Simulation summary

We ran HSE06 on r2SCAN geometries on an H atom (neighbours Zn at 1.73 Å (which has 3 O), In at 1.87 Å (3 O); nearest O at 2.65 and 2.69 Å) at an O vacancy with one H 4.3 Å away (charge +1; as H on metal; the missing O was bonded to 2 In and 1 Ga; the metals nearest to the vacant site are Ga at 1.9 Å, In at 2.4 Å, In at 2.9 Å, Zn at 3.3 Å and Zn at 4.0 Å) in low-density amorphous InGaZnO$_{4}$ (4.75 g/cm³) (remark: such values missed their lab check, which had only other elements; a learned potential made the glass) and found that its C_Q(²H) is 0.052 MHz and its quadrupolar asymmetry parameter η$_{Q}$ is 0.55.